Simulation summary

Compound & Symmetry & System & Method & Result \\
\hline
Cs₂Ni₂(SeO₄)₃ & P2₁3 & temperature: 300 & r2SCAN+U & r2SCAN+U BTE 4ph share of heat-carrying phonon scattering at T = 300 K 11.5 %; MFP above which phonons contribute half of κL at 300 K from the Boltzmann transport equation with r²SCAN+U 32.1 nm \\
CuPdO₂ & Pmna & temperature: 300 & r2SCAN+U & r2SCAN+U BTE 4ph share of heat-carrying phonon scattering at T = 300 K 11.2 %; MFP above which phonons contribute half of κL at 300 K from the Boltzmann transport equation with r²SCAN+U 177.2 nm; enhancement of lattice thermal conductivity by isotopic purification at 300 K (r2SCAN+U) 6.4 % \\
Mg₃NiO₄ & Pm-3m & temperature: 300 & r2SCAN+U & r2SCAN+U BTE 4ph share of heat-carrying phonon scattering at T = 300 K 6.0 %; MFP above which phonons contribute half of κL at 300 K from the Boltzmann transport equation with r²SCAN+U 204.6 nm \\
BaMoO4 & P21/c & - & r2SCAN+U & r2SCAN+U BTE 4ph share of heat-carrying phonon scattering at T = 300 K 24.4 % \\
MgVO₂ & P4/mmm & temperature: 300 & r2SCAN+U & r2SCAN+U BTE 4ph share of heat-carrying phonon scattering at T = 300 K 8.0 %; MFP above which phonons contribute half of κL at 300 K from the Boltzmann transport equation with r²SCAN+U 46.2 nm \\
Co₂Mn₅O₈ & P2₁ & temperature: 300 & r2SCAN+U & r2SCAN+U BTE 4ph share of heat-carrying phonon scattering at T = 300 K 12.1 %; MFP above which phonons contribute half of κL at 300 K from the Boltzmann transport equation with r²SCAN+U 15.8 nm \\
K₂Mn₄FeAlO₁₂ & C2/m & temperature: 300 & r2SCAN+U & r2SCAN+U BTE 4ph share of heat-carrying phonon scattering at T = 300 K 10.2 %; MFP above which phonons contribute half of κL at 300 K from the Boltzmann transport equation with r²SCAN+U 21.0 nm \\
NaAlCr₄O₈ & F-43m & temperature: 300 & r2SCAN+U & r2SCAN+U BTE 4ph share of heat-carrying phonon scattering at T = 300 K 3.1 %; MFP above which phonons contribute half of κL at 300 K from the Boltzmann transport equation with r²SCAN+U 162.9 nm \\
Mo₂Si₂O₇ & C2/m & temperature: 300 & r2SCAN+U & r2SCAN+U BTE 4ph share of heat-carrying phonon scattering at T = 300 K 17.0 %; MFP above which phonons contribute half of κL at 300 K from the Boltzmann transport equation with r²SCAN+U 89.6 nm \\
VSiO₃ & R-3 & temperature: 300 & r2SCAN+U & r2SCAN+U BTE 4ph share of heat-carrying phonon scattering at T = 300 K 1.6 %; MFP above which phonons contribute half of κL at 300 K from the Boltzmann transport equation with r²SCAN+U 78.2 nm \\
Fe₅F₁₈ & P-31m & temperature: 300 & r2SCAN+U & r2SCAN+U BTE 4ph share of heat-carrying phonon scattering at T = 300 K 15.4 %; MFP above which phonons contribute half of κL at 300 K from the Boltzmann transport equation with r²SCAN+U 31.0 nm \\
Ni₄VO₄(PO₄)F₂ & P2₁/c & temperature: 300 & r2SCAN+U & r2SCAN+U BTE 4ph share of heat-carrying phonon scattering at T = 300 K 8.5 %; MFP above which phonons contribute half of κL at 300 K from the Boltzmann transport equation with r²SCAN+U 21.2 nm \\
Ag₂Zn₂Fe(PO₄)₃ & Cc & temperature: 300 & r2SCAN+U & r2SCAN+U BTE 4ph share of heat-carrying phonon scattering at T = 300 K 15.4 %; MFP above which phonons contribute half of κL at 300 K from the Boltzmann transport equation with r²SCAN+U 4.0 nm \\
FeF4 & C2/c & temperature: 300 & r2SCAN+U & r2SCAN+U BTE 4ph share of heat-carrying phonon scattering at T = 300 K 23.1 %; MFP above which phonons contribute half of κL at 300 K from the Boltzmann transport equation with r²SCAN+U 4.8 nm \\
Zr₂TiCl₆ & P6₃/m & temperature: 300, grain: 20 & r2SCAN+U+rVV10 & r2SCAN+U BTE 4ph share of heat-carrying phonon scattering at T = 300 K 3.1 %; MFP above which phonons contribute half of κL at 300 K from the Boltzmann transport equation with r²SCAN+U 53.7 nm \\
FeAuO₂ & R-3m & temperature: 300, grain: 50 & r2SCAN+U & r2SCAN+U BTE 4ph share of heat-carrying phonon scattering at T = 300 K 17.0 %; MFP above which phonons contribute half of κL at 300 K from the Boltzmann transport equation with r²SCAN+U 80.2 nm; fraction of bulk lattice thermal conductivity retained at a grain size of 50 nm (300 K, r2SCAN+U) 42 % \\
MgRh₂TiO₆ & R3 & - & r2SCAN+U & r2SCAN+U BTE 4ph share of heat-carrying phonon scattering at T = 300 K 3.3 %; ratio of lattice thermal conductivity to linear thermal expansion coefficient at 300 K (r2SCAN+U) 3.09 MW/m \\
Cs₂Ni₂W₃O₁₂ & P2₁3 & temperature: 300 & r2SCAN+U & r2SCAN+U BTE 4ph share of heat-carrying phonon scattering at T = 300 K 29.5 %; MFP above which phonons contribute half of κL at 300 K from the Boltzmann transport equation with r²SCAN+U 18.2 nm \\
Co₃Mn₇O₁₁ & P2₁ & temperature: 300 & r2SCAN+U & r2SCAN+U BTE 4ph share of heat-carrying phonon scattering at T = 300 K 15.7 %; MFP above which phonons contribute half of κL at 300 K from the Boltzmann transport equation with r²SCAN+U 11.1 nm \\
Mg₁₂HfV₄O₁₈ & P2/m & temperature: 300 & r2SCAN+U & r2SCAN+U BTE 4ph share of heat-carrying phonon scattering at T = 300 K 7.7 %; MFP above which phonons contribute half of κL at 300 K from the Boltzmann transport equation with r²SCAN+U 19.3 nm \\
NiSiO₃ & R-3 & temperature: 300, grain: 20 & r2SCAN+U & r2SCAN+U BTE 4ph share of heat-carrying phonon scattering at T = 300 K 2.7 %; MFP above which phonons contribute half of κL at 300 K from the Boltzmann transport equation with r²SCAN+U 72.1 nm \\
InMoO₃ & R3c & temperature: 300 & r2SCAN+U & r2SCAN+U BTE 4ph share of heat-carrying phonon scattering at T = 300 K 4.0 %; MFP above which phonons contribute half of κL at 300 K from the Boltzmann transport equation with r²SCAN+U 134.1 nm \\
NiAlBO₄ & Pnma & temperature: 300 & r2SCAN+U & r2SCAN+U BTE 4ph share of heat-carrying phonon scattering at T = 300 K 2.9 %; MFP above which phonons contribute half of κL at 300 K from the Boltzmann transport equation with r²SCAN+U 55.6 nm \\
WBO₄ & I4₁/amd & temperature: 300, grain: 20 & r2SCAN+U & r2SCAN+U BTE 4ph share of heat-carrying phonon scattering at T = 300 K 3.0 %; MFP above which phonons contribute half of κL at 300 K from the Boltzmann transport equation with r²SCAN+U 147.1 nm \\